1. amorphous Si3N4 film surface with NH2 and NH site densities of 4.3 and 4.3 nm⁻², respectively, reaction [C2H2N3]* + HfCp(NMe2)3 → NMe2* + [C2H2N3]Hf(C5H5)(NMe2)2 (HfCp(NMe2)3 = (cyclopentadienyl)tris(dimethylamido)hafnium) at a full inhibitor layer of 1,2,4-triazole (bound by triazole + NH2* → C2H2N3* + NH3; 3.4 per nm²), A = 1.16 nm² per cell: r2SCAN+rVV10 (remark: not checked against measurements; from a constrained structure, not a true saddle; its edge-sharing tetrahedra may be unusually reactive; one patch of a glass that a learned potential made; the slab has a lower form) transition-state energy relative to the separated reactants 0.24 eV, Ea from the adsorbed state 1.10 eV
2. amorphous SiO2 film surface with an areal OH density of 4.1/nm², reaction [C4H6O2]H* + RuO4 → [C4H6O2]ORuO2(OH)* at a full inhibitor layer of butanoic acid (bound by nPrCOOH + OH* → C4H7O2* + H2O; 3.4 per nm²), A = 1.45 nm² per cell: HSE06-D3(BJ)//r2SCAN+rVV10 (remark: not checked against measurements; its electronic state is in doubt; one patch of a glass that a learned potential made; the slab has a lower form) transition-state energy relative to the separated reactants 0.54 eV, Ea from the adsorbed state 1.07 eV
3. bare W(110) slab, reaction HfCp(NMe2)3 → C11H22HfN3* + H* (by C-H scission; HfCp(NMe2)3 = (cyclopentadienyl)tris(dimethylamido)hafnium) at a full inhibitor layer of acetylacetone (enol) (bound by Hacac → C5H7O2* + ½ H2; 2.7 per nm²), A = 1.48 nm² per cell: r2SCAN+rVV10 (remark: not checked against measurements) transition-state energy relative to the separated reactants 1.67 eV, Ea from the adsorbed state 2.49 eV, ΔETS, inhibited minus uninhibited surface, each at its best site 4.88 eV
4. Si36N22C28H54 model of a-SiCN:H at 39 at% H, reaction Si-C + CH3OH → Si-OCH3 + H-C of one molecule with one Si-C bond, single typical site: bond length 1.89 Å, Si under attack with 3 N and 1 C neighbors, departing C with 2 H and 2 Si neighbors and angles to the bond of 107°, 110° and 115°: r2SCAN on r2SCAN+rVV10 geometries (remark: barely checked against measurements; the glass is a bond-switching model; probably about 0.2 eV too low, to judge by coupled cluster on molecules) energy of the activated complex relative to the free gas and the bare glass 2.96 eV, ΔE‡ relative to the molecule's lowest minimum beside the bond 3.23 eV
5. amorphous Si4O5N2, reaction Si-N + NH3 → Si-NH2 + H-N of one molecule with one Si-N bond, at one 1.71 Å bond picked as typical, with the attacked Si bonded to 1 O and 3 N, and the leaving N to 3 Si at angles of 113° and 119° to the bond: rev-vdW-DF2 on r2SCAN+rVV10 geometries (remark: barely checked against measurements; a learned potential made the glass; probably about 0.2 eV too low, to judge by coupled cluster on molecules; the attacked bond doesn't fully break) energy of the activated complex relative to the free gas and the bare glass 1.98 eV
6. bare Mo(110) slab, reaction MoCl5 → MoCl4* + Cl* at a full inhibitor layer of butanethiol (bound by BuSH → C4H9S* + ½ H2; 5.9 per nm²), A = 1.54 nm² per cell: r2SCAN+rVV10 (remark: not checked against measurements; the inhibitors move aside, over an unknown barrier; the top may be a constrained point on the way into the layer) transition-state energy relative to the separated reactants -0.13 eV
7. bare Cu(111) slab, reaction MoO2Cl2 → MoO2Cl* + Cl* at a full inhibitor layer of 3-hexyne (bound by hexyne → C6H9* + ½ H2; 2.7 per nm²), A = 1.48 nm² per cell: r2SCAN+rVV10 (remark: not checked against measurements) transition-state energy relative to the separated reactants -1.62 eV, ΔETS, inhibited minus uninhibited surface, each at its best site -0.25 eV, final-state energy with products adsorbed, relative to reactants at infinite separation -1.62 eV
8. Cu2O(100) with 5.6 bridging OH/nm² (model of native copper oxide), reaction O-H* + Ru(tmm)(CO)3 → O-Ru(CO)3(tmm·H)* (Ru(tmm)(CO)3 = tricarbonyl(trimethylenemethane)ruthenium) at a full inhibitor layer of aniline (bound by aniline + OH* → C6H6N* + H2O; 4.2 per nm²), A = 1.43 nm² per cell: HSE06-D3(BJ)//r2SCAN+rVV10 (remark: not checked against measurements; from a constrained structure, not a true saddle) transition-state energy relative to the separated reactants 3.99 eV, Ea from the adsorbed state 4.52 eV, ΔETS, inhibited minus uninhibited surface, each at its best site 3.67 eV
9. borophosphosilicate glass with three B and two P to 14 Si (modelled as Si28B6P4O75), reaction P-O + H2 → P-H + H-O of one molecule with one P-O bond, at one 1.56 Å bond picked as typical, with the attacked P bonded to 4 O, and the leaving O to 1 P and 1 Si at an angle of 143° to the bond: r2SCAN+rVV10 (remark: barely checked against measurements; the glass is a bond-switching model; other bonds change too; probably about 0.2 eV too low, to judge by coupled cluster on molecules; the highest of 2 saddles; the H passes by way of another atom; a higher saddle may lie on the way) energy of the activated complex relative to the free gas and the bare glass 2.15 eV, ΔE‡ relative to the molecule's lowest minimum beside the bond 1.88 eV
10. bare Ru(0001) slab, reaction HfCl4 → HfCl3* + Cl* at a full inhibitor layer of acetic acid (bound by AcOH → C2H3O2* + ½ H2; 7.6 per nm²), less one molecule per cell,, A = 1.57 nm² per cell: rev-vdW-DF2//r2SCAN+rVV10 (remark: not checked against measurements; the inhibitors move aside, over an unknown barrier) transition-state energy relative to the separated reactants -0.01 eV, Ea from the adsorbed state 0.81 eV, ΔETS, inhibited minus uninhibited surface, each at its best site 2.31 eV, final-state energy with products adsorbed, relative to reactants at infinite separation -1.34 eV
11. Mo native oxide, modeled as a-MoO3 with 4.1 OH/nm², reaction [C2H3O2]* + HfCl4 → Cl* + [C2H3O2]HfCl3* at a full inhibitor layer of acetic acid (bound by AcOH + OH* → C2H3O2* + H2O; 4.1 per nm²), A = 1.46 nm² per cell: r2SCAN+rVV10 (remark: not checked against measurements; a lower path may exist; a structure isn't fully relaxed; from a constrained structure, not a true saddle; one patch of a glass that a learned potential made; other bonds change too; the reference layer relaxed to a lower form) transition-state energy relative to the separated reactants -0.56 eV, Ea from the adsorbed state 0.85 eV
12. clean TiN (100) facet, reaction [C4H7O]* + Mo(NtBu)2(NMe2)2 → NMe2* + [C4H7O]Mo(NtBu)2(NMe2)* (Mo(NtBu)2(NMe2)2 = bis(tert-butylimido)bis(dimethylamido)molybdenum) at a full inhibitor layer of butanal (bound by butanal → C4H7O* + ½ H2; 5.6 per nm²), A = 1.78 nm² per cell: rev-vdW-DF2//r2SCAN+rVV10 (remark: not checked against measurements; from a constrained structure, not a true saddle) transition-state energy relative to the separated reactants 5.68 eV
13. bare C54-TiSi2(001) slab, reaction Hf(OiPr)4 → C12H27HfO4* + H* (by C-H scission; Hf(OiPr)4 = tetraisopropoxohafnium), A = 1.57 nm² per cell: optB88-vdW//r2SCAN+rVV10 (remark: r2SCAN+rVV10 missed its lab check on barriers; the slab has a lower form) transition-state energy relative to the separated reactants -2.96 eV
14. amorphous TiO2 with 4.1 OH per nm², reaction O-H* + Hf(NMe2)4 → O-Hf(NMe2)3* + HNMe2 (Hf(NMe2)4 = tetrakis(dimethylamido)hafnium) at a full inhibitor layer of acetylacetone (enol) (bound by Hacac + OH* → C5H7O2* + H2O; 2.0 per nm²), 1.46 nm² cell: optB88-vdW//r2SCAN+rVV10 (remark: not checked against measurements; one patch of a glass that a learned potential made) transition-state energy relative to the separated reactants -0.71 eV, Ea from the adsorbed state 0.61 eV, ΔETS, inhibited minus uninhibited surface, each at its best site 1.47 eV, final-state energy with products adsorbed, relative to reactants at infinite separation -2.16 eV, overall reaction energy, separated reactants to separated products -1.61 eV
15. amorphous GeS2, reaction Ge-S + H2O → Ge-OH + H-S of one molecule with one Ge-S bond, mean over 3 typical bonds: PBE0-D3(BJ) on r2SCAN+rVV10 geometries (remark: barely checked against measurements; a learned potential made the glass; probably about 0.2 eV too low, to judge by coupled cluster on molecules; a higher saddle may lie on the way; at some sites a higher saddle may lie on the way) energy of the activated complex relative to the free gas and the bare glass 0.85 eV
16. amorphous HfO2 film surface with an areal OH density of 6.7/nm², reaction [C4H9S]* + MoCl5 → Cl* + [C4H9S]MoCl4 at a full inhibitor layer of butanethiol (bound by BuSH + OH* → C4H9S* + H2O; 3.3 per nm²), A = 1.19 nm² per cell: rev-vdW-DF2//r2SCAN+rVV10 (remark: not checked against measurements; an unconfirmed saddle; one patch of a glass that a learned potential made) transition-state energy relative to the separated reactants -1.00 eV, Ea from the adsorbed state 0.40 eV
17. m-ZrO2(-111) hydroxylated with 4.5 bridging OH nm⁻², reaction [C4H9S]* + Ru(tmm)(CO)3 → [C4H9S]Ru(tmm)(CO)2* + CO (Ru(tmm)(CO)3 = tricarbonyl(trimethylenemethane)ruthenium) at a full inhibitor layer of butanethiol (bound by BuSH + OH* → C4H9S* + H2O; 3.0 per nm²), less one molecule per cell,, A = 1.33 nm² per cell: ωB97M-V//r2SCAN+rVV10 (remark: not checked against measurements; an unconfirmed saddle) transition-state energy relative to the separated reactants 0.56 eV, Ea from the adsorbed state 1.62 eV
18. amorphous Al2O3 with 7.2 OH per nm², carrying the product of MoCl5 → MoCl4* + Cl* (with one of the surface's O pulled off it and onto the Mo in the product's settled form, so that the unit has no bond to the surface), reaction MoOCl4* + H2 → MoHOCl3* + HCl, A = 1.11 nm² per cell: ωB97M-V//r2SCAN+rVV10 (remark: not checked against measurements; one patch of a glass that a learned potential made; the precursor's own reaction is doubtful; the slab has a lower form) transition-state energy relative to the separated reactants 1.09 eV, final-state energy with products adsorbed, relative to reactants at infinite separation 0.86 eV, overall reaction energy, separated reactants to separated products 1.14 eV, E_des of the gaseous product 0.28 eV
19. amorphous Ta2O5 film surface with an areal OH density of 4.7/nm², reaction Mo(PhEt)2 → Mo(PhEt)* + PhEt (Mo(PhEt)2 = bis(ethylbenzene)molybdenum), A = 1.27 nm² per cell: r2SCAN+rVV10 (remark: this method missed its lab check on barriers; a lower path may exist; from a constrained structure, not a true saddle; one patch of a glass that a learned potential made; the slab has a lower form) transition-state energy relative to the separated reactants 1.13 eV
20. AlN(0001), with NH2 on three in four of the top Al atoms and NH3 on the rest, reaction N-H* + Mo(C6H6)2 → N-Mo(C6H6)(C6H6·H)*, 1.00 nm² cell: r2SCAN+rVV10 (remark: this method missed its lab check on barriers; a lower path may exist; a structure isn't fully relaxed; the polar slab has an unscreened field) transition-state energy relative to the separated reactants 2.92 eV
21. 4H-SiC (000-1) surface with the remaining sites H-covered, reaction SiH2(g) + CH3* → CH2(SiH3)* (insertion in a surface bond) at a surface C atom, H on an adjacent C, 0.98 nm² surface cell: RPBE//r2SCAN+rVV10 (remark: not checked against measurements; a structure isn't fully relaxed) transition-state energy relative to the separated reactants 0.69 eV
22. phosphosilicate glass (PSG) with P:Si = 1:8 (Si32P4O74 model), reaction Si-O + H2 → Si-H + H-O of one molecule with one Si-O bond, mean of representative bonds, n = 3: rev-vdW-DF2 on r2SCAN+rVV10 geometries (remark: barely checked against measurements; the glass is a bond-switching model; probably about 0.2 eV too low, to judge by coupled cluster on molecules) energy of the activated complex relative to the free gas and the bare glass 2.59 eV, ΔE‡ relative to the molecule's lowest minimum beside the bond 2.57 eV
23. amorphous sp² network of BN, reaction B-N + HF → B-F + H-N of one molecule with one B-N bond, lowest of all such bonds tested: r2SCAN+rVV10 (remark: barely checked against measurements; the glass is a bond-switching model; probably about 0.2 eV too low, to judge by coupled cluster on molecules; the molecule may have easier ways to react) energy of the activated complex relative to the free gas and the bare glass -0.64 eV
24. organosilicate glass (SiCOH) with one methyl group to three Si (modelled as Si30C10O55H30), reaction Si-O + H2 → Si-H + H-O of one molecule with one Si-O bond, mean over 3 typical bonds: r2SCAN on r2SCAN+rVV10 geometries (remark: barely checked against measurements; the glass is a bond-switching model; probably about 0.2 eV too low, to judge by coupled cluster on molecules) energy of the activated complex relative to the free gas and the bare glass 2.73 eV, ΔE‡ relative to the molecule's lowest minimum beside the bond 2.75 eV